Simulation summary

gas-phase dipolar dissociation e⁻ + W(C2H4)(CO)5 → W(C2H4)(CO)4⁻ + CO⁺ + e⁻
functional: B2GP-PLYP-D3(BJ)//ωB97X-D3(BJ)
remark: not checked against measurements
Eth (thermochemical, 0 K): 14.00 eV